Computed values

Formula  Symmetry  Theory  Result
rhombohedral FrTl(SeO4)2  #148  r²SCAN  average Bader charge of Fr 0.94 e; average Bader charge of Tl 1.83 e; average Bader charge of Se 2.96 e; average Bader charge of O -1.09 e
SrPt2B  P6222  r²SCAN  V/N 17.4 Å^3/atom
tetragonal Sc4In2O  #139  r²SCAN  elastic stiffness constant C11 163 GPa; elastic stiffness constant C12 57.0 GPa; elastic stiffness constant C13 41.0 GPa; elastic stiffness constant C33 148 GPa; elastic stiffness constant C44 25.1 GPa; elastic stiffness constant C66 78.2 GPa
orthorhombic Bi2Ga4O9  #55  r2SCAN+SOC  hole-band spin splitting 0.00 meV; spin-splitting coefficient αVB 0.00 eV Å; conduction-band spin splitting 0.00 meV; conduction-band spin-splitting constant α 0.00 eV Å